Q: What does r2SCAN give for an O atom (bonded to 2 Ga and 1 Zn; 3.31 Å from the defect) at interstitial H (charge -1; as H on metal; nearest metals Zn at 1.6 Å, Zn at 1.7 Å, Zn at 2.8 Å, Zn at 2.8 Å and Ga at 2.9 Å) in amorphous mixed oxide of indium, gallium and zinc in the atomic proportions 1:3:6 (remark: such values missed their lab check; a learned potential made the glass; usually not the lowest form at this charge; includes a lasting rearrangement of the glass; the sign means little, as η is near 1)?
A: The oxygen-17 quadrupolar coupling C_Q is 4.42 MHz and the quadrupole asymmetry parameter η is 0.96.

Q: What does LDA give for lithium- and tantalum-codoped wurtzite AlN, with 12.5% and 12.5% of cation sites occupied, respectively (unstressed, one Al36Li6Ta6N48 SQS, +P to −P along the lowest unconstrained path located, 48 f.u. switched) (remark: not checked against measurements)?
A: The polarization switching barrier is 10.5 meV per formula unit.

Q: What does r2SCAN give for La at the Σ9 symmetric tilt boundary with GB plane (221) and tilt axis [1-10] in bcc Mo (solute on the roomiest Mo site, 0.89 nm² of boundary per solute atom) (remark: this method missed its lab check)?
A: The impurity segregation energy with respect to the substitutional position in bulk Mo (negative = attractive) is -3.40 eV.

Q: What does binary-encounter-Bethe (BEB) theory on Hartree-Fock orbitals with an ωB97M-V threshold give for gaseous RuCl2Br (name: bromodichlororuthenium) (remark: not checked against measurements)?
A: The 10 eV total electron ionisation (EI) cross-section is 0.0165 Å² and the 12 eV total electron ionisation (EI) cross-section is 0.176 Å².